Simulation summary

According to RPBE//r²SCAN+rVV10, the etch step (*O)3Si(SH) + HCl(g) → (*O)3SiCl + H2S(g) (HCl replacing SH) on hydroxylated α-cristobalite SiO2(101) (4.9 OH/nm², single silanols) (1.63 nm² cell) (remark: not checked against measurements) has an E_ads = E(surface + reactant) − E(surface) − E(reactant) of -0.13 eV.
According to r²SCAN+rVV10, the reaction SnCl4(g) → SnCl3* + Cl* (dissociative adsorption; SnCl3 goes to the Si rest atom and Cl to the Si adatom) at an adatom and the nearest rest atom (bare Si and bare Si) on clean Si(111)-2×2, adatom reconstruction (1.54 nm² cell) (remark: not checked against measurements) has an E(pre-reaction complex) − E(surface) − E(gas-phase reactant) of -1.55 eV and a reaction energy relative to the separated reactants of -3.09 eV.